{"formula": "Cu2K2STe", "sg": "Amm2", "case": "fixed Rb2Cu2STe cell", "xc": "MGGAC", "theoretical energy band gap [eV]": 1.86}
{"formula": "IrLa6O12", "sg": "R-3", "xc": "DFT-PBEsol", "remark": "doubtful: two programs disagree under PBEsol", "energy at which optical absorption first reaches 10 per micrometre [eV]": 1.492, "spectral reflectance at 589 nm [%]": 20.43, "Im(ñ) at 589 nm": 1.051}
{"formula": "C10H10F6IN2P", "sg": "C2/m", "case": "biaxial ε∥ = -0.5%, (100) plane", "xc": "r2SCAN+D4", "remark": "doubtful", "electron effective mass m* [m0]": 2.43}
{"formula": "NbTiSi4", "sg": "F222", "case": "-3.6% strain along the [010] axis, no transverse cell relaxation", "xc": "DFT-r2SCAN", "DOS within ~0.2 eV of EF [states/eV per atom]": 0.239, "strain energy [meV per atom]": 21.14, "σ (uniaxial, tension positive) [GPa]": -13.60}
{"formula": "Rh3FeCa2", "sg": "R-3m", "xc": "DFT-PBEsol", "remark": "not the ground state", "magnetic moment per atom [Bohr magnetons per atom]": 0.00}
{"formula": "AlGa2NP2", "sg": "P3m1", "xc": "SevenNet-0 (machine-learned potential)", "formation enthalpy [eV atom⁻¹]": -0.33}
{"formula": "H2Ca2O3", "sg": "P-3m1", "case": "uniaxially strained by +0.8% along [11-20]", "xc": "DFT-HSE06", "theoretical minimum direct energy gap [eV]": 5.616, "median optical transition energy [eV]": 11.69}
{"formula": "Ni6CoSi7", "sg": "P4/mmm", "case": "-1.5% biaxial strain in the (100) plane", "xc": "MGGAC", "DOS within ~0.4 eV of EF [states/eV per atom]": 0.318}